| Crystal | Symmetry | Case | Method | Result |
|---|---|---|---|---|
| ZnNaTeH | R$\bar{3}$m, No. 166 | - | DFT-r2SCAN | density 4.166 g cm⁻³; ⟨d$_{NN}$⟩ 2.195 Å; cell parameter a 4.257 Å; c lattice constant 33.07 Å; average Te-site bond length (3 nearest neighbors) 2.678 Å |
| HfPt2Ga | P63/mmc | +0.75% biaxial strain in the (11-20) plane | DFT-r2SCAN | calculated band-gap energy 0.00 eV |